The reaction H2Se(g) → SeH* + H* (dissociative adsorption; SeH goes to the Ge adatom and H to the Ge rest atom) at an adatom and the nearest rest atom (bare Ge and bare Ge) on clean Ge(111)-2×2 with adatoms (1.66 nm² cell) was studied in r2SCAN+rVV10, where its length of the newly formed Se-Ge bond in the product equals 2.39 Å and its length of the newly formed H-Ge bond in the product equals 1.54 Å.